LiTaO3 (Cmcm) by DFT-r2SCAN → calculated minimum direct band gap 3.944 eV; vs experiment: LiTaO3 (R3c): smallest direct gap = 4.9 eV (298 K)